Computed values

Formula, System, Functional, Remark, Result
"Si(100)-(2×1), with one OH and one H on each dimer, and every OH on the same side of the row", "band of the rock of CH3 bonded to C (mixed with the rock of CH3 bonded to N; C-C stretch of CH3 bonded to C; the highest in wavenumber of 3 such; 4 modes per cell) at the reacting site after the step O-H* + Hf(NEtMe)4 → O-Hf(NEtMe)3* + HNEtMe, 1.2 nm² cell", r2SCAN+rVV10, the product may have lower forms, harmonic wavenumber (intensity-weighted mean) 1089 cm-1; harmonic wavenumber with D in place of H 886 cm-1
α-cristobalite SiO2(101) with 4.9 single silanols per nm², "band of the O-H stretch of OH bonded to Si (3 modes per cell) at the reacting site before the step O-H* + MoOCl4 → O-MoOCl3* + HCl, 1.6 nm² cell", DFT-PBEsol, such values missed their lab check in r2SCAN+rVV10, harmonic wavenumber (intensity-weighted mean) 3587 cm-1